Simulation summary

Compound	System	Functional	Remark	Areal binding energy per interlayer interface [meV/Å²]
a 4-layer stack of WSe2 in AbA CaC AbA BaB stacking	sites lettered from the bottom, anions in capitals	rev-vdW-DF2	not checked against measurements; sensitive to the choice of valence shells	22.65